Calculated properties

| formula | space group | theory | result | experiment |
|---|---|---|---|---|
| BaTi<sub>6</sub>O<sub>13</sub> | P-1, triclinic | r²SCAN+U | density ρ 4.55 g/cm^3; decomposition energy ΔE<sub>d</sub> (compound minus competing phases) 1 meV atom⁻¹ | - |
| K<sub>3</sub>AlO<sub>3</sub> | C2/m, monoclinic | DFT-r2SCAN | density ρ 2.66 g/cm^3; decomposition energy ΔE<sub>d</sub> (compound minus competing phases) -20 meV atom⁻¹; cohesive energy E<sub>c</sub> 4.27 eV per atom | - |
| Tb<sub>2</sub>Dy<sub>3</sub>S<sub>6</sub> | C2/m, monoclinic | DFT-r2SCAN | density ρ 6.61 g/cm^3; decomposition energy ΔE<sub>d</sub> (compound minus competing phases) -1 meV atom⁻¹; DOS at the Fermi level 0.35 per eV per atom | - |
| Ru<sub>2</sub>BeGe | Fm-3m, cubic | r²SCAN+rVV10 | density ρ 9.76 g/cm^3; decomposition energy ΔE<sub>d</sub> (compound minus competing phases) 41 meV atom⁻¹; cohesive energy E<sub>c</sub> 5.61 eV per atom; DOS at the Fermi level 0.71 per eV per atom | - |
| Ca2In | Pnma | DFT-r2SCAN | density ρ 3.36 g/cm^3; decomposition energy ΔE<sub>d</sub> (compound minus competing phases) -2 meV atom⁻¹; cohesive energy E<sub>c</sub> 2.66 eV per atom; DOS at the Fermi level 0.65 per eV per atom | - |
| C17H17O2N | P-1 | r²SCAN+D4 | density ρ 1.27 g/cm^3; decomposition energy ΔE<sub>d</sub> (compound minus competing phases) 175 meV atom⁻¹ | - |
| CrVO<sub>3</sub> | R3c, rhombohedral | r²SCAN+U | density ρ 5.05 g/cm^3; decomposition energy ΔE<sub>d</sub> (compound minus competing phases) 8 meV atom⁻¹ | - |
| In3CrF6 | Pnnm | r²SCAN+U | density ρ 4.73 g/cm^3; decomposition energy ΔE<sub>d</sub> (compound minus competing phases) 23 meV atom⁻¹ | - |
| fcc Hg | - | DFT-r2SCAN | density ρ 12.07 g/cm^3; decomposition energy ΔE<sub>d</sub> (compound minus competing phases) 20 meV atom⁻¹; cohesive energy E<sub>c</sub> 0.44 eV per atom; DOS at the Fermi level 0.31 per eV per atom | Hg (solid, R-3m): density = 14.17 g/cm³ (solid at melting point), cohesive energy = 0.67 eV per atom (0 K) |
| Ti<sub>3</sub>Pd | Pm-3n, cubic | OFR2 | density ρ 6.59 g/cm^3; DOS at the Fermi level 1.32 per eV per atom | - |
| V3Mo2Ru | Cmmm | DFT-r2SCAN | density ρ 8.84 g/cm^3; decomposition energy ΔE<sub>d</sub> (compound minus competing phases) 3 meV atom⁻¹; cohesive energy E<sub>c</sub> 5.52 eV per atom; DOS at the Fermi level 0.55 per eV per atom | - |
| perovskite YVO<sub>3</sub> | Pnma, orthorhombic | r²SCAN+U | density ρ 5.53 g/cm^3; decomposition energy ΔE<sub>d</sub> (compound minus competing phases) -48 meV atom⁻¹ | - |